Calculated properties

Compound  Method  Remark  Result
non-crystalline Ti22.4Nb6.5Si2La1.6O67.5  r2SCAN+rVV10  a learned potential made the glass; this method failed its lab check; its conductivities tend to be low  κAF at 600 K 1.20 W m⁻¹ K⁻¹
amorphous Al49Si32P19 oxide  r2SCAN+rVV10  a learned potential made the glass; this method failed its lab check; its conductivities tend to be low  κAF at 600 K 1.16 W m⁻¹ K⁻¹
amorphous Sb25Se75  r2SCAN+rVV10  a learned potential made the glass; this method failed its lab check; its conductivities tend to be low  κAF at 600 K 0.152 W m⁻¹ K⁻¹
amorphous Ge17Si14Se57Te12  r2SCAN+rVV10  a learned potential made the glass; this method failed its lab check; its conductivities tend to be low  κAF at 600 K 0.133 W m⁻¹ K⁻¹
amorphous Sb13Ge5Te76S6  r2SCAN+rVV10  a learned potential made the glass; this method failed its lab check; its conductivities tend to be low  κAF at 600 K 0.146 W m⁻¹ K⁻¹
non-crystalline Si:H (5 at.% H, mass density 2.243 g cm⁻³)  r2SCAN+rVV10  a learned potential made the glass; this method failed its lab check; its conductivities tend to be low  κAF at 100 K 0.456 W m⁻¹ K⁻¹; κAF at 150 K 0.595 W m⁻¹ K⁻¹; κAF at 200 K 0.673 W m⁻¹ K⁻¹; κAF at 250 K 0.719 W m⁻¹ K⁻¹; κAF at 400 K 0.778 W m⁻¹ K⁻¹; κAF at 500 K 0.794 W m⁻¹ K⁻¹
amorphous In71Ga19Si10 oxide  r2SCAN+rVV10  a learned potential made the glass; this method failed its lab check; its conductivities tend to be low  κAF at 600 K 0.822 W m⁻¹ K⁻¹
non-crystalline Ta-doped ZrO2 (10 cation % Ta)  r2SCAN+rVV10  a learned potential made the glass; this method failed its lab check; its conductivities tend to be low  κAF at 600 K 1.17 W m⁻¹ K⁻¹
amorphous Ge31Si13In12Se44  r2SCAN+rVV10  a learned potential made the glass; this method failed its lab check; its conductivities tend to be low  κAF at 600 K 0.209 W m⁻¹ K⁻¹
non-crystalline Si32Ca9.6O28N30.4  r2SCAN+rVV10  a learned potential made the glass; this method failed its lab check; its conductivities tend to be low  κAF at 600 K 1.20 W m⁻¹ K⁻¹
non-crystalline Si32.7Y9.2O15.7N42.4  r2SCAN+rVV10  a learned potential made the glass; this method failed its lab check; its conductivities tend to be low  κAF at 100 K 0.387 W m⁻¹ K⁻¹; κAF at 150 K 0.599 W m⁻¹ K⁻¹; κAF at 200 K 0.763 W m⁻¹ K⁻¹; κAF at 250 K 0.887 W m⁻¹ K⁻¹; κAF at 400 K 1.11 W m⁻¹ K⁻¹; κAF at 500 K 1.18 W m⁻¹ K⁻¹
non-crystalline germanium-arsenic-tellurium (39 at.% Ge, 29 at.% As and 32 at.% Te)  r2SCAN+rVV10  a learned potential made the glass; this method failed its lab check; its conductivities tend to be low  κAF at 600 K 0.175 W m⁻¹ K⁻¹
non-crystalline Ta19.4La7.7Al5.2O67.7  r2SCAN+rVV10  a learned potential made the glass; this method failed its lab check; its conductivities tend to be low  κAF at 100 K 0.360 W m⁻¹ K⁻¹; κAF at 150 K 0.486 W m⁻¹ K⁻¹; κAF at 200 K 0.580 W m⁻¹ K⁻¹; κAF at 250 K 0.649 W m⁻¹ K⁻¹; κAF at 400 K 0.767 W m⁻¹ K⁻¹; κAF at 500 K 0.805 W m⁻¹ K⁻¹
amorphous Zr79Ti21 oxide  r2SCAN+rVV10  a learned potential made the glass; this method failed its lab check; its conductivities tend to be low  κAF at 100 K 0.501 W m⁻¹ K⁻¹; κAF at 150 K 0.730 W m⁻¹ K⁻¹; κAF at 200 K 0.894 W m⁻¹ K⁻¹; κAF at 250 K 1.01 W m⁻¹ K⁻¹; κAF at 400 K 1.19 W m⁻¹ K⁻¹; κAF at 500 K 1.24 W m⁻¹ K⁻¹
non-crystalline Al22.2Si14.8O63  r2SCAN+rVV10  a learned potential made the glass; this method failed its lab check; its conductivities tend to be low  κAF at 100 K 0.470 W m⁻¹ K⁻¹; κAF at 150 K 0.704 W m⁻¹ K⁻¹; κAF at 200 K 0.879 W m⁻¹ K⁻¹; κAF at 250 K 1.01 W m⁻¹ K⁻¹; κAF at 400 K 1.23 W m⁻¹ K⁻¹; κAF at 500 K 1.31 W m⁻¹ K⁻¹
a-Zr–Ti–Hf–O (17 at.% Zr, 13 at.% Ti, 3.3 at.% Hf and 66.7 at.% O)  r2SCAN+rVV10  a learned potential made the glass; this method failed its lab check; its conductivities tend to be low  κAF at 600 K 1.22 W m⁻¹ K⁻¹
amorphous Sb38Ge19Ag13Te30  r2SCAN+rVV10  a learned potential made the glass; this method failed its lab check; its conductivities tend to be low  κAF at 600 K 0.170 W m⁻¹ K⁻¹
amorphous Al55Si45 oxynitride with 6% N  r2SCAN+rVV10  a learned potential made the glass; this method failed its lab check; its conductivities tend to be low  κAF at 600 K 1.34 W m⁻¹ K⁻¹
non-crystalline B3N2 (mass density 2.518 g cm⁻³)  r2SCAN+rVV10  a learned potential made the glass; this method failed its lab check; its conductivities tend to be low  κAF at 600 K 2.53 W m⁻¹ K⁻¹
non-crystalline silicon-arsenic-tellurium-sulfur (14 at.% Si, 9 at.% As, 71 at.% Te and 6 at.% S)  r2SCAN+rVV10  a learned potential made the glass; this method failed its lab check; its conductivities tend to be low  κAF at 600 K 0.117 W m⁻¹ K⁻¹
non-crystalline Hf22.9Zr8.6Zn2.7O65.8  r2SCAN+rVV10  a learned potential made the glass; this method failed its lab check; its conductivities tend to be low  κAF at 100 K 0.427 W m⁻¹ K⁻¹; κAF at 150 K 0.591 W m⁻¹ K⁻¹; κAF at 200 K 0.714 W m⁻¹ K⁻¹; κAF at 250 K 0.802 W m⁻¹ K⁻¹; κAF at 400 K 0.943 W m⁻¹ K⁻¹; κAF at 500 K 0.986 W m⁻¹ K⁻¹
non-crystalline Pb23.3Bi14Ba9.3O53.5  r2SCAN+rVV10  a learned potential made the glass; this method failed its lab check; its conductivities tend to be low  κAF at 100 K 0.205 W m⁻¹ K⁻¹; κAF at 150 K 0.253 W m⁻¹ K⁻¹; κAF at 200 K 0.288 W m⁻¹ K⁻¹; κAF at 250 K 0.311 W m⁻¹ K⁻¹; κAF at 400 K 0.346 W m⁻¹ K⁻¹; κAF at 500 K 0.356 W m⁻¹ K⁻¹
non-crystalline arsenic-selenium (8 at.% As and 92 at.% Se)  r2SCAN+rVV10  a learned potential made the glass; this method failed its lab check; its conductivities tend to be low  κAF at 600 K 0.130 W m⁻¹ K⁻¹
amorphous Zn60Sn32Al8 oxide  r2SCAN+rVV10  a learned potential made the glass; this method failed its lab check; its conductivities tend to be low  κAF at 600 K 0.892 W m⁻¹ K⁻¹
amorphous C61H24B15 at 2.814 g/cm³  r2SCAN+rVV10  a learned potential made the glass; the glass is under strong stress; this method failed its lab check; its conductivities tend to be low  κAF at 600 K 2.99 W m⁻¹ K⁻¹
non-crystalline Zn28.1Zr12.1Ga3O56.8  r2SCAN+rVV10  a learned potential made the glass; this method failed its lab check; its conductivities tend to be low  κAF at 600 K 1.02 W m⁻¹ K⁻¹
non-crystalline germanium-arsenic-selenium (47 at.% Ge, 8 at.% As and 45 at.% Se)  r2SCAN+rVV10  a learned potential made the glass; this method failed its lab check; its conductivities tend to be low  κAF at 100 K 0.185 W m⁻¹ K⁻¹; κAF at 150 K 0.200 W m⁻¹ K⁻¹; κAF at 200 K 0.206 W m⁻¹ K⁻¹; κAF at 250 K 0.209 W m⁻¹ K⁻¹; κAF at 400 K 0.212 W m⁻¹ K⁻¹; κAF at 500 K 0.213 W m⁻¹ K⁻¹
non-crystalline germanium-arsenic-antimony-selenium (9 at.% Ge, 5 at.% As, 5 at.% Sb and 81 at.% Se)  r2SCAN+rVV10  a learned potential made the glass; this method failed its lab check; its conductivities tend to be low  κAF at 100 K 0.122 W m⁻¹ K⁻¹; κAF at 150 K 0.128 W m⁻¹ K⁻¹; κAF at 200 K 0.130 W m⁻¹ K⁻¹; κAF at 250 K 0.132 W m⁻¹ K⁻¹; κAF at 400 K 0.133 W m⁻¹ K⁻¹; κAF at 500 K 0.133 W m⁻¹ K⁻¹
non-crystalline In23.2Al13Si3.1O60.6  r2SCAN+rVV10  a learned potential made the glass; this method failed its lab check; its conductivities tend to be low  κAF at 600 K 0.887 W m⁻¹ K⁻¹
amorphous As39S61  r2SCAN+rVV10  a learned potential made the glass; this method failed its lab check; its conductivities tend to be low  κAF at 600 K 0.191 W m⁻¹ K⁻¹
non-crystalline antimony-selenium (18 at.% Sb and 82 at.% Se)  r2SCAN+rVV10  a learned potential made the glass; this method failed its lab check; its conductivities tend to be low  κAF at 100 K 0.129 W m⁻¹ K⁻¹; κAF at 150 K 0.135 W m⁻¹ K⁻¹; κAF at 200 K 0.137 W m⁻¹ K⁻¹; κAF at 250 K 0.138 W m⁻¹ K⁻¹; κAF at 400 K 0.140 W m⁻¹ K⁻¹; κAF at 500 K 0.140 W m⁻¹ K⁻¹
amorphous Sb11Se89  r2SCAN+rVV10  a learned potential made the glass; this method failed its lab check; its conductivities tend to be low  κAF at 600 K 0.131 W m⁻¹ K⁻¹